## C14H18CuN4O14 in P-1
r2SCAN+rVV10 results
volume: 9 Å³/atom